1. Si dangling bond backed by Si_2O, with added OH, in the interface region of SiO2 on a Si(001) substrate, z = 1.3 Å into Si, with z = 0 at interface 1: r2SCAN (remark: one site in one model; the site was built around H, so may be tight; a lower structure may be missing; its depth differs with its charge; not checked against measurements) free-radical OH binding energy (positive for binding), total charge 0 unchanged 5.25 eV, OH dissociation energy to the free OH radical, Fermi level at the valence-band edge of silicon 5.24 eV, ΔEb (positive if bound) vs. free •OH, EF = (E_VBM + E_CBM)/2 of Si 5.25 eV, binding energy of OH relative to the free radical (positive = bound), Fermi energy at the Si conduction band edge 5.25 eV
2. near-interface Ga dangling bond (N3 backbonds) + OH, SiO2 on polar Al0.25Ga0.75N, 0.5 Å inside Al0.25Ga0.75N from interface 1, where its (0001) metal face meets SiO2: r2SCAN (remark: one site in one model; the site was built around H, so may be tight; a lower structure may be missing; the passivant also bonds to other atoms; not checked against measurements) free-radical OH binding energy (positive for binding), total charge 0 unchanged 5.41 eV, binding energy (bound if positive) w.r.t. the free OH radical, p-type limit with EF at the VBM of Al0.25Ga0.75N 2.96 eV, Eb relative to an isolated OH radical (positive if bound), EF at midgap of Al0.25Ga0.75N 4.40 eV, OH dissociation energy to the free OH radical, Fermi level at the conduction-band edge of Al0.25Ga0.75N 5.41 eV